First-principles data

Task: estimate the optB88-vdW//rev-vdW-DF2 result for the reaction Rh(CH2CHCH2)* → Rh(CH2CHCH)* + H* on Rh(211) (remark: the same calculation in rev-vdW-DF2 missed its lab check).
Answer: activation barrier relative to the adsorbed reactant 0.46 eV

Q: What does r2SCAN+rVV10//rev-vdW-DF2 give for *BH2Br → *BH2 + *Br over Mo(110) (remark: the same calculation in rev-vdW-DF2 missed its lab check; the saddle is mainly another motion than the bond's breaking)?
A: The activation barrier relative to the adsorbed reactant is 0.02 eV and the transition-state energy referenced to the vapor-phase reactant is -3.17 eV.

Task: estimate the RPBE//rev-vdW-DF2 result for the reaction HCOOH* → HCO* + OH* on Ru(10-15) precovered with 0.6 cymene per nm² (1.69 nm² cell, cymene: p-cymene) (remark: an adsorbed state may be short-lived; the search may have missed a lower arrangement of the layer).
Answer: activation barrier relative to the adsorbed reactant 0.53 eV